Simulation summary

Na4CaWN4 (space group Cm), (010) surface by r²SCAN → surface energy 0.58 J/m²
MgSb2O4 (space group P42/mbc), (110) surface by r²SCAN → surface energy 0.35 J/m²